First-principles data

fluorinated rutile GeO2(110), with 5.6 terminal F and 5.6 bridging F per nm², recoil ejection of GeF from the surface, kick along the outward normal to the group GeF as a whole with ligands that it shared with its neighbours, which has 4 Ge-O, 1 Ge-F and 1 F-Ge bonds to the surface and whose Ge lies 1.96 Å below the highest atom, 1.07 nm² cell at 0 K by r²SCAN+rVV10 on r²SCAN geometries (remark: not checked against measurements) → frozen-geometry removal energy E_rem of neutral GeF 13.60 eV
GaP, H–N defect pair (H_i–N_P), charge +1, C3v symmetry, local vibrational mode: the 2nd highest of 4, a bend or wag of H across its bond to N, 2-fold degenerate by DFT (r2SCAN) → mode frequency (harmonic) 852 cm⁻¹, ω_harm (64-site cell, 1 k-point) 861 cm⁻¹, harmonic LVM frequency ω after D-for-H substitution at the defect 640 cm⁻¹, harmonic vibrational frequency with the defect's ¹⁴N replaced by ¹⁵N 850 cm⁻¹
MgO, vacancy–Sc defect pair (V_O–Sc_Mg), charge 0, spin 1/2, about C2v symmetry, nucleus: Sc with 5 O at 2.13 to 2.25 Å, part of the defect and with the most spin by DD-PBE0 on HSE06 geometries → spin density integrated over the atom's Voronoi cell 0.681 electrons
aqueous [Y(C2H3O2)(OH)(H2O)5]⁺, distorted dodecahedral, singlet, ligand bound by 2 carboxyl O; ligand, in any protonation state: acetate by B3LYP-D4/C-PCM with no outer waters → d_min(Y–O_carboxyl) 2.443 Å, greatest interatomic distance between yttrium and a carboxyl oxygen bonded to it 2.451 Å, yttrium–hydroxide bond length 2.167 Å, shortest Y–OH2 bond length 2.425 Å, longest Y–O(H2O) bond 2.453 Å
NiSi (space group Pnma), Si-site vanadium, chemical potentials bounded by the elemental phases or spontaneous vacancy formation, competing compounds not considered by RPBE on r²SCAN geometries (remark: not checked against measurements) → heat of solution of bulk vanadium at the Ni-rich limit 0.65 eV, heat of solution of bulk vanadium at the Si-rich limit 1.58 eV
V_O near the orthorhombic HfO2(100)/amorphous SiO2 interface, 3.0 Å into the orthorhombic HfO2 from interface 2, at a site bonded to 4 Hf, Fermi level at the VBM of orthorhombic HfO2, against O2 molecules by HISS (remark: one site in one model; not checked against measurements) → formation energy, charge state +1 1.97 eV, formation energy, charge state 0 6.67 eV, formation energy, charge state -1 12.78 eV, formation energy, charge state -2 18.63 eV
magnesium- and zirconium-codoped wurtzite Al0.75Sc0.25N, with 8.33% and 8.33% of cation sites occupied, respectively, fully relaxed, one Al28Sc12Zr4Mg4N48 SQS, uniform switching through the layered hexagonal (P6_3/mmc) structure by DFT (r2SCAN) (remark: not checked against measurements) → activation barrier for ferroelectric switching 63.5 meV per formula unit, relative energy of the reversed state (initial state = 0, dopants not redistributed) 5.1 meV per formula unit, spontaneous polarization P_s (half the switched charge along c) 105.3 μC/cm²
Ge, Ga–vacancy pair (V_Ge–Ga_Ge), at the measured lattice, charge -2, spin 1/2, about Cs symmetry, nucleus: Ge with 3 Ge at 2.49 to 2.52 Å, with the most spin, mean of 2 alike by hybrid DFT (HSE06) (remark: probably depends on the cell's size; sensitive to the k-mesh) → spin density integrated over the atom's Voronoi cell 0.172 electrons, atomic s spin population ρ_s (PAW sphere) 0.044 electrons, N_p↑ − N_p↓ in the atom's PAW sphere 0.069 electrons
HfO2 (space group Pca21), Al on Hf's site next to Al on Hf's site, charge -1, spin 1/2, about C1 symmetry, nucleus: O with 1 Al at 2.03 Å, 2 Hf at 2.05 to 2.16 Å and 1 O at 2.23 Å, 2.23 Å from the atom with the most spin by r²SCAN on HSE06 geometries (remark: this charge is never the stable one; the electron may be partly the host's own; in a test radical the isotropic part was over 25% off the all-electron value) → isotropic hyperfine parameter a for ¹⁷O -71.3 MHz, anisotropic part b of the ¹⁷O hyperfine interaction (A∥ = a_iso + 2b) -41.7 MHz
gaseous HfPhCl3, name: trichloro(phenyl)hafnium by binary-encounter-Bethe (BEB) theory on G0W0 levels//ωB97X-D3(BJ) (remark: not checked against measurements) → maximum total ionisation cross section by electron impact 28.0 Å², incident electron energy at maximum ionization cross section 70 eV
the reaction Hf(CH3O)(MeCp)2(CH3)* → Hf(cyclo[C(CH2)CHCHCHCH])(CH3O)(MeCp)(CH3)* + H* on Si-terminated HfSi(210) (axes b < c < a) by optB88-vdW//rev-vdW-DF2 (remark: the same calculation in rev-vdW-DF2 missed its lab check) → energy barrier for the surface reaction from the adsorbed initial state 1.06 eV, transition-state energy relative to the gas-phase reactant -0.99 eV
bare Al(111) surface, surface Al atom (bonded to 9 Al, and to I of the adsorbate; 0.2 Å above the adsorbate-free surface's top heavy atom; one of 2 alike) beside intact adsorbed SiH2I2, coverage 0.91 × 10¹⁴ cm⁻² by RPBE ΔSCF on r²SCAN+rVV10 geometries (remark: its lab check passed, but had no case like this) → Al 2p3/2 core-level binding energy relative to E_F (calibrated against one experimental peak) 72.94 eV, Al 2p3/2 CLS relative to the substrate component 0.30 eV
(-111) surface of HfF4, ligand transfer F* + SiCl2(CH3)2 → Cl* + SiFCl(CH3)2, which hands Cl to a top Hf atom (originally bonded to 6 F), 1.78 nm² surface cell by r²SCAN+rVV10 (remark: not checked against measurements) → energy of the most stable bound configuration located relative to reactants at infinite separation -1.02 eV, reaction energy from the most strongly bound state found to the separated products 0.75 eV
4H-SiC (space group P63mc), Sc–Cl defect pair (Sc_Si–Cl_C), 4H polytype, -2 charge state, C site with 4 Si neighbors at 1.88–1.90 Å and Si site with 4 C neighbors at 1.88–1.89 Å by DFT (r2SCAN) (remark: such values missed their lab check; the frozen core may make Si's shifts 10 to 20% too large) → Si 2p XPS binding energy shift from the pristine host (initial-state approximation, one atom 2.6 Å away from the defect center) 0.34 eV, Si 2p XPS binding energy shift from the pristine host (initial-state approximation, one atom 2.9 Å away from the defect center) -1.24 eV, Si 2p XPS binding energy shift from the pristine host (initial-state approximation, one atom 3.0 Å away from the defect center) -1.16 eV, Si 2p binding-energy shift from the defect-free crystal in the initial-state approximation (average of 3 atoms 3.3 Å from the defect center) -0.73 eV, Si 2p XPS binding energy shift from the pristine host (initial-state approximation, one atom 4.1 Å away from the defect center) -0.63 eV
initial complex formed between Sc(NH2)2Cl and NH3 in the gas phase before protolytic cleavage to Sc(NH2)3 and HCl, spin singlet by ωB97M-V//ωB97X-D3(BJ) (remark: not checked against measurements) → H − H(separated reactants) at 298 K -115.7 kJ/mol
monoclinic ZrO2 (space group P21/c), Ta on Zr's site next to a vacancy of O, in its lowest form at each charge by DFT (r2SCAN) (remark: the supercell may bias an open shell's anisotropy; not checked against measurements) → slope of the defect formation energy versus biaxial strain in the (001) plane (tensile positive) for charge state 0 49 meV/%, slope of defect formation energy vs. axial tensile strain, uniaxial stress in the [100] direction, q = 0 20 meV/%
anatase TiO2(001) hydroxylated to 4.7 terminal OH groups/nm², Ti atom (in C12H21O2Ti; bonded to 2 O and 5 C, and to O of the surface) of the adsorbed product of the step O-H* + Ti(C5Me5)(OMe)3 → O-Ti(C5Me5)(OMe)2* + MeOH, coverage 0.78 × 10¹⁴ cm⁻² by PBEsol ΔSCF on r²SCAN+rVV10 geometries (remark: its lab check passed, but had no case like this; the real surface's full reconstruction is left out; its calibration, in a metal, may not carry over; the product may have lower forms; less sure for a transition metal in a compound) → binding energy E_b of the titanium 2p3/2 level with respect to the vacuum level of the surface without adsorbates (calibrated to one measured line) 461.70 eV
pseudomorphic Al0.25Ga0.75N on GaN(0001), N atom (bonded to 3 Ga at 1.87 to 2.00 Å and 1 Al at 1.94 Å; 3.2 Å from the defect's centre; 1.0 Å into the Al0.25Ga0.75N from the interface at the Ga face (0001) of GaN) at an N vacancy (charge +3; 1.6 Å into the GaN from the interface at the Ga face (0001) of GaN) in a stack by PBEsol ΔSCF on HSE06 geometries (remark: atoms' shifts narrowly missed their lab check; one small model of the interface; the alloy is an ordered stand-in; includes this model's interface dipole) → E_B(N 1s) − ⟨E_B⟩(N 1s inside defect-free GaN) 1.22 eV, initial-state contribution to the N 1s core-level shift relative to the mean line position inside defect-free GaN 1.23 eV, core-hole screening term in the nitrogen 1s photoemission shift from the mean line inside the GaN before the defect is introduced -0.01 eV
Be-Ge co-doped h-BN-like AlN (25% Be, 25% Ge of cation sites), constrained to be planar, relaxed lattice parameters and positions (zero stress), one Al24Be12Ge12N48 SQS, no configurational averaging by HSE06 on r²SCAN+rVV10 geometries (remark: not checked against measurements) → relative energy (wurtzite phase = 0) 373.9 meV per formula unit
RhAl (space group Pm-3m), Mg on Al's site, rich limits set by the pure elements or spontaneous vacancies, ignoring other compounds by DFT (r2SCAN) (remark: not checked against measurements) → heat of solution of bulk magnesium at the Rh-rich limit -1.58 eV, heat of solution of bulk magnesium at the Al-rich limit 0.20 eV
bare ZrN(100), ordered monolayer of the amine C4H11N (R-NH2 → RNH2*, R = butyl) by BEEF-vdW on rev-vdW-DF2 geometries (remark: not checked against measurements; a small difference, which magnifies errors) → differential reaction energy per molecule from 3.18 to 3.82 molecules/nm² (negative = favorable) -0.5 eV, differential reaction energy per molecule from 3.82 to 4.77 molecules/nm² (negative = favorable) -1.1 eV
elementary step Cu(dmap)2* → Cu(CH3N(CH3)CH2CH(CH2)O)(dmap)* + H* over Al-terminated θ-phase CuAl2(001) carrying 3.8 CH3 nm⁻², 1.83 nm² cell, dmap: 1-dimethylamino-2-propoxide by harmonic transition-state theory on r²SCAN+rVV10//rev-vdW-DF2 (remark: the same calculation in rev-vdW-DF2 missed its lab check on clean surfaces' barriers; the surface itself rearranges; the layer rearranges into a higher form than its reference, and a lower one may exist; a pose with a barely broken bond is lower; an adsorbed state may be short-lived; the search may have missed a lower arrangement of the layer; may be too fast, as any rise to the separated fragments isn't counted) → log10 of the rate constant of the forward reaction in s⁻¹ at 200 °C -1.5, log10 of the rate constant of the forward reaction in s⁻¹ at 300 °C 1.0, log10 of the rate constant of the forward reaction in s⁻¹ at 400 °C 2.8
diamond (C), substitutional Ir atom, charge 0, spin 1/2, about C3v symmetry, nucleus: Ir with 12 C at 1.84 to 2.58 Å, part of the defect and with the most spin by PBEsol on HSE06 geometries → spin density integrated over the atom's Voronoi cell 0.266 electrons
Ga3AlP4 (space group P-43m), Cu in an interstitial position, ordered alloy, chemical potentials referenced to the elemental phases by rev-vdW-DF2 with HSE06 band edges (remark: a lower state may be missing; not checked against measurements) → defect formation energy E^f for a mid-gap Fermi level 1.58 eV, lowest-formation-energy charge state at midgap 1 e